Simulation summary

According to LDA, the (11-20) surface of ferroelectric LiNbO3 (film 7.8 angstroms in thickness) has an IP of 7.34 eV. According to rev-vdW-DF2, a sheet of InS (space group P63/mmc) (3 layers) has an IP of 6.17 eV. According to PBE, the (100) surface of MgZnO2 (space group Ama2) (film 11.5 angstroms in thickness) has an IP of 5.58 eV. According to LDA, a 2D slab of SnPtS4 (space group P2/m) (number of layers: 1) has an IP of 6.24 eV. According to PBEsol, the (10-10) surface of wurtzite MgO (space group P63mc) (5.7 Å film) has an IP of 5.62 eV. In experiments on MgO (Fm-3m), the ionisation energy is 6.7 eV (MIES). According to LDA, the (10-10) surface of NiAs-type MgTe (space group P6_3/mmc) (film 14.7 angstroms in thickness) has an IP of 5.84 eV. At the PBE+D3(BJ) level, the (11-20) surface of MgCdS2 (space group P3m1) (8.2 Å film) shows an IP of 6.33 eV. According to HSE06@PBE, the (100) surface of ZnSnO3 (space group C2/m) (film 6.3 angstroms in thickness) has an IP of 7.62 eV. According to PBE+D3(BJ), a 2D slab of Sn2SSe3 (space group P2_1/m) (2-layer stack) has an IP of 5.94 eV. At the r²SCAN+D3(BJ) level, a 2D slab of In2Te5 (space group Cmc2_1) (2-layer stack) shows an IP of 5.16 eV. According to revPBE+D3(BJ), the (100) surface of rutile SnO2 (space group P42/mnm) (9.7 Å film) has an IP of 7.87 eV. Experiment gives SnO2 (P42/mnm) an ionisation energy of 7.9 eV. At the HSE06 level, the (010) surface of In2Ga2AlP5 (space group Imm2) (film 7.9 angstroms in thickness) shows an IP of 5.72 eV.